DFT results

[r2SCAN+rVV10] Au3Rb5O2 (Pbam): theoretical band gap = 1.11 eV
[HSE] RhK2Br2Cl4 (I4/mmm): theoretical band gap = 0.52 eV
[r2SCAN+rVV10] ZnNa6Br6Cl2 (Fm-3m): nearest-neighbour bond length d(Zn–Br) = 2.65 Å, nearest-neighbour bond length d(Na–Cl) = 2.87 Å
[r2SCAN shifted to the HSE06 gap] CaO3 (Aea2): lowest photon energy with direct absorption coefficient α_dir ≥ 1 μm⁻¹ = 5.07 eV, theoretical excess of the optical onset over the energy gap = 0.39 eV, lowest photon energy with direct absorption coefficient α_dir ≥ 10 μm⁻¹ = 5.86 eV, direct absorption coefficient at 589 nm = 0.00 per μm, ideal solar cell efficiency η (thickness L = 0.5 μm, direct absorption) = 0.0 %
[r²SCAN] V2SnSrO8 (C2/c): ratio of bulk modulus to shear modulus = 1.84, longitudinal sound velocity vL = 5.12 km s⁻¹, shear-wave speed cs = 2.88 km s⁻¹, mean sound velocity vm = 3.20 km s⁻¹, ΘD = 388 K, minimum lattice thermal conductivity = 1.0 W/(m·K)
[r²SCAN] RaSrGdBiO6 (C2/c): nearest-neighbour bond length d(Bi–O) = 2.10 Å, nearest-neighbour bond length d(Gd–O) = 2.25 Å, nearest-neighbour bond length d(Sr–O) = 2.60 Å, nearest-neighbour bond length d(Ra–O) = 2.87 Å
[r²SCAN] VPaAgS4 (Imma): VB1–VB2 splitting in the spin channel of the VBM = 0.00 eV
[r2SCAN+rVV10 shifted to the HSE06 gap] C16H17IN2O3 (P-1): lowest photon energy with direct absorption coefficient α_dir ≥ 1 μm⁻¹ = 4.19 eV, theoretical excess of the optical onset over the energy gap = 0.00 eV, lowest photon energy with direct absorption coefficient α_dir ≥ 10 μm⁻¹ = 4.27 eV, direct absorption coefficient at 589 nm = 0.00 per μm, ideal solar cell efficiency η (thickness L = 0.5 μm, direct absorption) = 0.0 %